Calculated properties

otherwise clean (10-10) surface of β-Si3N4 at an adsorbed HF coverage of 6.8 nm⁻², cell area 1.32 nm² by r2SCAN+rVV10 (remark: a rebuilt layer, which a real surface needn't reach) → mean Bader charge before modification of surface Si bonded to 1 F of the added atoms 3.13 e, mean net atomic charge (Bader) after modification, surface Si with 1 added F neighbors 3.26 e, average initial length of the Si–N back bonds left unbroken by the modification, for surface Si atoms that bond to 1 added F 1.698 Å, final mean length of surviving Si–N back bonds at surface Si coordinated by 1 added F 1.720 Å
amorphous In-Ga-Zn oxide (In:Ga:Zn = 4:2:3), O atom (bonded to 2 In and 1 Ga at 1.87 to 2.14 Å), defect-free, quenched sample 2 by LAK on r2SCAN geometries (remark: such values missed their lab check; a learned potential made the glass; the sign means little, as η is near 1) → C_Q (e²qQ/h) of ¹⁷O -3.96 MHz
gaseous InMeI2, name: diiodo(methyl)indium by r2SCAN-D4//ωB97X-D3(BJ) (remark: not checked against measurements) → ionisation energy (vertical) 8.85 eV, adiabatic ionization energy (AIE) 8.67 eV, adiabatic electron affinity E_ea 1.84 eV
reaction MoCp(CO)2(NO)* → MoCp(CO)(NO)* + CO* on Mo(110) precovered with 1.7 (Cp) per nm², A = 1.75 nm² by RPBE//rev-vdW-DF2 (remark: the clean surface's value is doubtful) → transition-state energy relative to that on the clean surface, both referenced to the gas phase -0.02 eV